TiTa2VC3 (space group No. 160) | r2SCAN | a 3.074 Å | unit-cell parameter c 29.73 Å | mass per unit volume 10.17 g cm⁻³ | mean nearest-neighbour distance 2.129 Å